Calculated properties

At the r2SCAN level, a sheet of MoSe₂ (molybdenum(IV) selenide) (+0.75% biaxial strain in its plane) shows an average nearest-neighbour interatomic distance of 2.538 Å, a thickness t measured between outermost atomic centres of 3.294 Å, a minimum distance from Mo to its nearest neighbors of 2.538 Å and a distance from Mo to its farthest first-shell neighbor of 2.538 Å.